First-principles data

When 2H-SnS2 [P-3m1] is calculated with PBE+D3(BJ), the unit cell dimension a is 3.669 Å, the c is 5.806 Å, the volumetric mass density is 4.484 g/cm3, the mean distance to the closest neighbouring atom is 2.583 Å and the shortest Sn nearest-neighbor distance is 2.583 Å. Experimentally, it has a = 3.645 Å (CdI2 type (C6)) and a density of 4.5 g/cm³ (hexagonal).
When δ-Al3Ni2 is calculated with PBE, the atomic volume is 13.9 A^3/atom.
When HfSe2 [P21/c] (biaxial ε∥ = +1%, (100) plane) is calculated with r²SCAN (remark: doubtful), the static dielectric constant ε0 is 22.6. As measured, unstrained HfSe2 (P-3m1) has a static permittivity of 38.2 (in the basal plane, infrared reflectivity).
We ran PBE on an isolated sheet of WMoTe4 (uniaxial strain of +3% parallel to the shortest primitive vector) (remark: doubtful: the k-points may have missed a band edge, or a crossing of bands) and found that its conduction band minimum below the vacuum level is 3.88 eV.
When Ba2CuS3 [P-6] is calculated with PBEsol, the DOS near EF (about ±0.2 eV) is 0.973 states/eV per atom.
We ran spline MEAM (force field) on R8 Si (biaxial ε∥ = +0.5%, (0001) plane) (remark: doubtful: this method may have relaxed the cell to another structure than the given one; without LO-TO splitting) and found that its highest-frequency Γ mode without LO–TO splitting is 561 cm⁻¹. As measured, unstrained Si (Fd-3m) has a highest zone-centre phonon of 520 cm⁻¹ (Raman scattering).
We ran PBE+U on EuCoAl4 [Pmma] and found that its atomic volume is 18.3 A^3/atom.
We ran LDA on In2NAs [P3m1] (remark: doubtful) and found that its average vF is 3.967 10⁵ m/s.
We ran MACE-MPA-0 (machine-learned potential) on Cd2MnSeTe2 [Imm2] (biaxial ε∥ = -3%, (001) plane) and found that its atomic volume is 32.3 A^3/atom.
We ran LDA on V2AlC MAX phase (under an applied pressure of 3 GPa) and found that its DOS near EF (about ±0.2 eV) is 0.520 states/eV per atom.
We ran PET-MAD-S 1.6 (machine-learned potential) on WZrSiGe [Pmm2] (remark: doubtful: it relaxed to a cell whose proportions differ from the given one's by over 8%) and found that its atomic volume is 17.0 A^3/atom.
When MoSi4C5 [P3m1] is calculated with GFN1-xTB (tight binding), the min. optical phonon freq. at Γ (imag. as negative) is 81.63 cm⁻¹.
When Ca2FeSbO6 [P21/m] (+4.5% biaxial strain in the (100) plane, other dimensions held) is calculated with PBE (remark: not the ground state), the highest spin magnetic moment among all atomic sites is 3.956 μ_B, the E(ε) − E(0) is 42.79 meV/atom and the average in-plane stress (σxx + σyy)/2 (tensile > 0) is 12.00 GPa.
When NiAgCuAl [F-43m] is calculated with SevenNet-0 (machine-learned potential) (remark: without LO-TO splitting), the highest-frequency Γ mode without LO–TO splitting is 227 cm⁻¹.
When InAlO3 [R3c] (biaxial ε∥ = +1%, (10-10) plane) is calculated with PBE, the atomic volume is 10.7 A^3/atom.
We ran LDA on RuIrGeSi [P4mm] and found that its DOS near EF (about ±0.2 eV) is 0.477 states/eV per atom and its average vF is 4.948 10⁵ m/s.